{"formula": "K2AcLaO4", "sg": "No. 10", "xc": "r2SCAN meta-GGA", "hole mass (harmonic mean over directions) [m_e]": 1.322}
{"formula": "C49-TiSi2", "case": "under uniaxial strain of +4.5% in the [001] direction, other dimensions fixed", "xc": "HSE06 hybrid DFT", "remark": "without LO-TO splitting", "highest zone-center phonon frequency [cm-1]": 429}
{"formula": "Ba2Ca2As2O", "sg": "I4/mmm", "xc": "GGA-PBEsol", "formation energy [eV/atom]": -1.8}
{"formula": "Zr2AgAl", "sg": "No. 65", "xc": "r2SCAN meta-GGA", "lattice constant a [Å]": 4.327, "lattice constant b [Å]": 4.330, "lattice constant c [Å]": 8.267, "density [g/cm³]": 6.805, "mean distance to the nearest neighbour [Å]": 2.976, "mean distance from Al to its 12 nearest neighbours [Å]": 2.993}
{"formula": "TiAg2In", "sg": "No. 10", "case": "fixed ZrAg2In cell", "xc": "DFT-LDA", "computed band gap [eV]": 0.0}
{"formula": "YGaI4", "sg": "No. 12", "xc": "DD-RSH-CAM", "computed smallest direct gap [eV]": 2.398}
{"formula": "Ge2Sn4Se5Te", "sg": "P3m1", "xc": "GGA-PBEsol", "formation energy [eV/atom]": -0.3}
{"formula": "Cs2MnF2Cl4", "sg": "No. 139", "xc": "HSE06 hybrid DFT", "formation energy [eV/atom]": -2.0}
{"formula": "Ti3SiN2", "sg": "No. 194", "case": "fixed Ti3GeN2 cell", "xc": "MS-PBEl", "computed band gap [eV]": 0.0}
{"formula": "AlAsO4", "sg": "No. 82", "observed": "AlAsO4 (P3121): formation enthalpy = -1431.1 kJ/mol (298.15 K)", "xc": "DFT-LDA", "remark": "doubtful: it includes the strain energy of another functional's geometry", "formation energy [eV/atom]": -2.2}
{"formula": "LaPtNiGa", "sg": "No. 160", "xc": "r2SCAN meta-GGA", "phonon-limited resistivity at 300 K [μΩ cm]": 25}
{"formula": "Pb3FeNb2O9", "sg": "P-3m1", "xc": "vdW-DF", "remark": "doubtful: it includes the strain energy of another functional's geometry", "formation energy [eV/atom]": -2.1}
{"formula": "Ta3Rh5", "sg": "No. 65", "case": "(001) biaxial strain, ε = +1.6%", "xc": "MACE-MPA-0 (machine-learned potential)", "energy relative to the unstrained cell [meV/atom]": 6.228, "mean in-plane stress, positive in tension [GPa]": 3.930}
{"formula": "CaIr2B2", "sg": "No. 70", "case": "fixed SrIr2B2 cell", "xc": "GGA-PBEsol", "density of states within about 0.2 eV of the Fermi level [states/eV per atom]": 0.170}
{"formula": "RuNiAl2", "sg": "No. 225", "xc": "GGA-PBEsol", "formation energy [eV/atom]": -0.7}
{"formula": "Zr2TiAu", "sg": "No. 123", "case": "(100) biaxial strain, ε = +1.6%", "xc": "optB86b-vdW", "density of states within about 0.2 eV of the Fermi level [states/eV per atom]": 0.905}